Calculated properties

Ba3Sn2O5S2 (No. 139) was studied in DD-RSH-CAM with spin-orbit coupling, where its calculated smallest vertical gap relative to the band gap Eg, both from DD-RSH-CAM equals 0.00 eV.

ordered Hf0.5Ti0.5SnO3 (No. 146) was studied in DD-RSH-CAM with spin-orbit coupling, where its calculated smallest vertical gap relative to the band gap Eg, both from DD-RSH-CAM equals 0.56 eV.

PtZrO4 (No. 65) was studied in DD-RSH-CAM with spin-orbit coupling, where its calculated smallest vertical gap relative to the band gap Eg, both from DD-RSH-CAM equals 0.00 eV.

CuGaSi2As4 (No. 82) was studied in DD-RSH-CAM with spin-orbit coupling, where its calculated smallest vertical gap relative to the band gap Eg, both from DD-RSH-CAM equals 0.22 eV.